First-principles data

| Compound | Symmetry | Case | Theory | Remark | Result |
|---|---|---|---|---|---|
| Nb<sub>12</sub>TiSe<sub>25</sub> | Pm, monoclinic | - | r2SCAN+rVV10 | - | exfoliation energy 12.9 meV/Å² |
| AgW<sub>3</sub>V<sub>5</sub>Ti | Cmme, orthorhombic | - | DFT-r2SCAN | the magnetic order is undecided | largest atomic moment 0.26 μB; magnetisation 0.00 T; size of the spin polarisation at Fermi level 0.00 %; lead of parallel spins over the best other order -1 meV per magnetic atom |
| GaRuCoTi | F-43m, cubic | - | DFT-r2SCAN | - | volume 13 Å³/atom |
| Al<sub>7</sub>Ga<sub>8</sub>Cu<sub>15</sub>BiAgTe<sub>32</sub> | P1, triclinic | - | HSEsol | - | volume 27 Å³/atom |
| AlLiRb<sub>2</sub>As<sub>2</sub> | Ibam, orthorhombic | (0 1 0)-oriented surface | band alignment in G0W0 (on r2SCAN's bands) | - | ionisation energy by G0W0 2.58 eV; electron affinity by G0W0 at the most stable face 0.00 eV |
| Bi<sub>3</sub>SbS<sub>6</sub> | Pm, monoclinic | - | DFT-r2SCAN | - | volume 27 Å³/atom |
| TcRu<sub>11</sub>O<sub>47</sub>Br | P1, triclinic | - | optB86b-vdW | - | density 3.50 g/cm³; energy above competing phases 27 meV/atom |
| Bi<sub>5</sub>La<sub>3</sub>O<sub>8</sub>I<sub>4</sub>Cl<sub>4</sub> | Cmm2, orthorhombic | - | r2SCAN+rVV10 | - | density 7.00 g/cm³; energy above competing phases 36 meV/atom; cohesive energy 4.52 eV/atom |
| Cs2NaGdH4F2 | I4/mmm | - | r2SCAN+rVV10 | the magnetic order is undecided | largest atomic moment 6.82 μB; magnetisation 0.43 T; lead of parallel spins over the best other order 0.0 meV per magnetic atom |
| wurtzite beryllium selenide | - | - | a calculation of effective masses (r2SCAN on HSE06's structure, without spin-orbit coupling) | - | distance from the holes' edge to the other spin's 0.00 eV |
| Ta<sub>7</sub>PdLa<sub>8</sub>O<sub>31</sub>F | P1, triclinic | (0 1 -1)-oriented surface | DFT-r2SCAN | - | surface energy 1.2 J/m2 |
| GaIn<sub>3</sub>Sb<sub>4</sub> | P-43m, cubic | (2 1 0)-oriented surface | r2SCAN+rVV10 | - | surface energy 0.7 J/m2 |
| CuBeAlSiPN5 | C2221 | (130) surface | DFT-r2SCAN | - | ionization potential 5.0 eV |
| Zn<sub>6</sub>Cu<sub>12</sub>Ge<sub>5</sub>TeSe<sub>24</sub> | C2, monoclinic | - | DFT-HSE06 | - | formation energy -0.4 eV/atom |
| calcium oxalate (CaC<sub>2</sub>O<sub>4</sub>) | Pmna, orthorhombic | - | DFT-HSE06 | - | computed band gap 4.9 eV |
| SnGaNi | R-3m, rhombohedral | (01-18)-oriented surface, no spin | DFT-r2SCAN | - | work function 4.5 eV |
| AlGa<sub>2</sub>Ge<sub>3</sub>As<sub>3</sub>O<sub>18</sub> | P321, trigonal | - | r2SCAN+rVV10 | - | electron effective mass 0.23 m_e |
| TiHf<sub>3</sub>O<sub>8</sub> | P-1, triclinic | (0 0 1)-oriented surface | DFT-r2SCAN | - | adsorption energy of whole CH4 in r2SCAN -0.13 eV |
| Al<sub>2</sub>Au<sub>6</sub>Mn | P-62m, hexagonal | - | DFT-r2SCAN | - | formation energy -0.2 eV/atom |
| cobalt(III) phosphate (CoPO<sub>4</sub>) | Cmcm, orthorhombic | no spin | DFT-r2SCAN | - | formation energy -1.8 eV/atom |
| CoGd<sub>16</sub>Si<sub>7</sub>O<sub>40</sub> | P1, triclinic | - | DFT-r2SCAN | the magnetic order is undecided | largest atomic moment 6.87 μB; magnetisation 0.13 T; lead of parallel spins over the best other order -5 meV per magnetic atom |
| In<sub>2</sub>Au<sub>3</sub>CuZr<sub>2</sub> | P-4m2, tetragonal | (1 0 0)-oriented surface | DFT-r2SCAN | - | surface energy 1.2 J/m2 |
| Ag2CdSnSe3S | Cm | - | r2SCAN+rVV10 | - | shear modulus 12 GPa; Young's modulus 33 GPa |
| Be<sub>2</sub>SiS<sub>2</sub>Cl<sub>4</sub> | Ibam, orthorhombic | (1 5 0)-oriented surface | DFT-r2SCAN | - | surface energy 0.0 J/m2 |
| LiCaMg<sub>4</sub>Cr<sub>4</sub>Si<sub>5</sub>O<sub>24</sub>As | C2, monoclinic | - | r2SCAN+U | - | computed least direct gap 3.56 eV; computed band gap with spin-orbit coupling 3.52 eV |
| AgBe2AlO4 | R-3m | neutral O vacancy | DFT-HSE06 | - | change of the net moment by a vacancy 0.00 μB |
| ZnCu<sub>2</sub>S<sub>3</sub> | P6<sub>3</sub>/mmc, hexagonal | - | DFT-HSE06 | - | computed band gap 0.0 eV |
| CuLiI<sub>2</sub> | I-42d, tetragonal | (1 1 0)-oriented surface | r2SCAN+rVV10 | - | surface energy 0.2 J/m2 |
| Sn<sub>6</sub>Mg<sub>2</sub>Na<sub>4</sub>B<sub>9</sub>N<sub>9</sub>Se<sub>16</sub> | P3m1, trigonal | - | r2SCAN+rVV10 | - | formation energy -1.0 eV/atom |
| Zr<sub>12</sub>LuC<sub>8</sub>O<sub>8</sub> | R-3m, rhombohedral | - | DFT-r2SCAN | - | shear modulus 100 GPa; Young's modulus 242 GPa |
| Bi3O4I | P2/c | - | r2SCAN+rVV10 | - | magnetic moment 0.0 μB/atom |
| hafnium pyroarsenate (HfAs<sub>2</sub>O<sub>7</sub>) | P2<sub>1</sub>/c, monoclinic | - | DFT-r2SCAN | - | bulk modulus 19 GPa |